[transition-state theory on r²SCAN+rVV10] a-Si:H (10% H, H12Si108 cell), reaction Si-H + CH3OH → Si-OCH3 + H2 of one molecule with one Si-H bond, at one representative 1.5 Å bond, attacked Si with bond lengths Si–H 1.50 Å and Si–Si 2.33, 2.35 and 2.48 Å, leaving H bonded to 1 Si (remark: not checked against measurements; a learned potential made the glass; other bonds change too; some cells of the glass have a lower form; may be several orders of magnitude too high; the highest of 2 saddles; no tunnelling or back reaction): log10 of the rate per bond in s⁻¹ (in equilibrium with the gas at 1 bar, 25 °C) = -33.2
[transition-state theory on r²SCAN+rVV10] HfSiO4 with an amorphous structure, reaction Hf-O + CH3OH → Hf-OCH3 + H-O of one molecule with one Hf-O bond, one typical site with d(Hf–O) = 2.19 Å, CN(attacked Hf) = 7 O, CN(leaving O) = 1 Si + 2 Hf, angles at O = 87° and 136° to this bond (remark: not checked against measurements; a learned potential made the glass; other bonds change too; may be several orders of magnitude too high; the search is unsure in glasses with a metal; the attacked bond doesn't fully break; no tunnelling or back reaction): log10 of the rate per bond in s⁻¹ (in equilibrium with the gas at 1 bar, 25 °C) = -36.0
[transition-state theory on r²SCAN+rVV10] Al2SiO5 with an amorphous structure, reaction Si-O + HCl → Si-Cl + H-O of one molecule with one Si-O bond, one site chosen for a low-lying TS, bond length 1.57 Å, attacked Si neighbors: 4 O, leaving O neighbors: 1 Si + 1 Al, Si–O–Al angle: 134° (remark: not checked against measurements; a learned potential made the glass; other bonds change too; may be several orders of magnitude too high; the search is unsure in glasses with a metal; the attacked bond doesn't fully break; includes a lasting rearrangement of the glass; no tunnelling or back reaction): log10 of the rate per bond in s⁻¹ (in equilibrium with the gas at 1 bar, 25 °C) = -11.3
[transition-state theory on r²SCAN+rVV10] amorphous SiBCN with 8 at.% H (Si28B24N54C8H10 model), reaction B-N + CH3OH → B-OCH3 + H-N of one molecule with one B-N bond, for one 1.44 Å bond taken as typical, between an attacked B with 2 N and 1 C nearest neighbours and a leaving N with 2 B and 1 Si at 117° and 121° to the bond (remark: not checked against measurements; the glass is a bond-switching model; other bonds change too; this glass's gap and easiest reactions may be those of defects; may be several orders of magnitude too high; the attacked bond doesn't fully break; counted from a lower form of the glass; no tunnelling or back reaction): log10 of the rate per bond in s⁻¹ (in equilibrium with the gas at 1 bar, 25 °C) = -17.4
[transition-state theory on r²SCAN+rVV10] CaMgSi2O6 with an amorphous structure, reaction Si-O + NH3 → Si-NH2 + H-O of one molecule with one Si-O bond, for a representative 1.68 Å bond between the Si under attack (bound to 4 O) and the leaving-group O (bound to 2 Si and 1 Ca, at 89° and 124° to the bond) (remark: not checked against measurements; a learned potential made the glass; other bonds change too; the search is unsure in glasses with a metal; the highest of 2 saddles; rough, as the saddle's unstable mode wasn't resolved; includes a lasting rearrangement of the glass; no tunnelling or back reaction): log10 of the rate per bond in s⁻¹ (in equilibrium with the gas at 1 bar, 400 °C) = -11.5, log10 of the rate per bond in s⁻¹ (in equilibrium with the gas at 1 bar, 900 °C) = -4.7
[transition-state theory on r²SCAN+rVV10] GeSe2 with an amorphous structure, reaction Se-Se + CH3OH → Se-OCH3 + H-Se of one molecule with one Se-Se bond, typical homopolar bond of 2.35 Å, target Se with 1 Se and 1 Ge neighbours, departing Se with 1 Se and 1 Ge neighbours, making 97° with the bond (remark: not checked against measurements; a learned potential made the glass; may be several orders of magnitude too high; includes a lasting rearrangement of the glass; no tunnelling or back reaction): log10 of the rate per bond in s⁻¹ (in equilibrium with the gas at 1 bar, 25 °C) = -30.1
[transition-state theory on r²SCAN+rVV10] InGaZnO4 with an amorphous structure, reaction In-O + NH3 → In-NH2 + H-O of one molecule with one In-O bond, one typical bond of length 2.13 Å, attacked In linked to 5 O, leaving O linked to 1 Ga, 2 Zn and 1 In making 110°, 114° and 116° with the bond (remark: not checked against measurements; a learned potential made the glass; other bonds change too; the search is unsure in glasses with a metal; rough, as the saddle's unstable mode wasn't resolved; no tunnelling or back reaction): log10 of the rate per bond in s⁻¹ (in equilibrium with the gas at 1 bar, 400 °C) = -10.5, log10 of the rate per bond in s⁻¹ (in equilibrium with the gas at 1 bar, 900 °C) = -4.1
[transition-state theory on r²SCAN+rVV10] Hf2Si2O5N2 with an amorphous structure, reaction Si-N + H2 → Si-H + H-N of one molecule with one Si-N bond, at one 1.68 Å bond picked for a low transition state, with the attacked Si bonded to 2 O and 2 N, and the leaving N to 2 Si and 1 Hf at angles of 121° and 128° to the bond (remark: not checked against measurements; a learned potential made the glass; other bonds change too; the search is unsure in glasses with a metal; the attacked bond doesn't fully break; no tunnelling or back reaction): log10 of the rate per bond in s⁻¹ (in equilibrium with the gas at 1 bar, 400 °C) = -4.9, log10 of the rate per bond in s⁻¹ (in equilibrium with the gas at 1 bar, 900 °C) = -0.2
[transition-state theory on r²SCAN+rVV10] amorphous Zn2SiO4, reaction Si-O + CH3OH → Si-OCH3 + H-O of one molecule with one Si-O bond, at one 1.62 Å bond picked as typical, with the attacked Si bonded to 4 O, and the leaving O to 1 Si and 2 Zn at angles of 120° and 141° to the bond (remark: not checked against measurements; a learned potential made the glass; other bonds change too; the search is unsure in glasses with a metal; rough, as the saddle's unstable mode wasn't resolved; leaves out any barrier to the bond's final parting; no tunnelling or back reaction): log10 of the rate per bond in s⁻¹ (in equilibrium with the gas at 1 bar, 400 °C) = -17.8, log10 of the rate per bond in s⁻¹ (in equilibrium with the gas at 1 bar, 900 °C) = -9.1
[transition-state theory on r²SCAN+rVV10] amorphous La2Si2O7, reaction Si-O + H2S → Si-SH + H-O of one molecule with one Si-O bond, at one 1.61 Å bond picked for a low transition state, with the attacked Si bonded to 4 O, and the leaving O to 1 Si and 2 La at angles of 99° and 109° to the bond (remark: not checked against measurements; a learned potential made the glass; other bonds change too; may be several orders of magnitude too high; the search is unsure in glasses with a metal; the attacked bond doesn't fully break; no tunnelling or back reaction): log10 of the rate per bond in s⁻¹ (in equilibrium with the gas at 1 bar, 25 °C) = -22.6